Simulation summary

According to r2SCAN+rVV10 shifted to the HSE06 gap, SnRbPS₄ [No. 11] has a n(0) of 2.43, an ε_inf of 5.91, an index of refraction at 589 nm of 2.64, a Δn(λ → ∞) of 0.127, a Δn at 589 nm of 0.240 and an optical absorption edge at 1 μm⁻¹ (direct transitions only) of 2.51 eV.
According to r2SCAN+U, FeNiSr₂O₆ [No. 225] has an EFG Vzz (Sr) of 0.00 ×10²¹ V/m², an EFG Vzz (Ni) of 0.00 ×10²¹ V/m², an EFG Vzz (Fe) of 0.00 ×10²¹ V/m², an EFG Vzz (O) of 14.8 ×10²¹ V/m², a ηQ(O) of 0.00 and an abs(CQ) for O of 9.15 MHz.
According to r2SCAN, Sn₃AgMg₄Ba₂ [No. 115] has an interband ε2 at 0.5 eV of 19, an interband ε2 at 0.75 eV of 12, an interband ε2 at 1 eV of 20, an interband ε2 at 1.25 eV of 20, an interband ε2 at 1.5 eV of 19 and an interband ε2 at 2 eV of 14.
At the r2SCAN level, Au₂Ag₂ZrMg₂Sc [No. 115] shows an absorption cross section per unit volume of a small sphere in water from 400 to 700 nm of 26 μm²/μm³ and an absorption cross section per unit volume of a small sphere in water from 700 to 1350 nm of 7.1 μm²/μm³.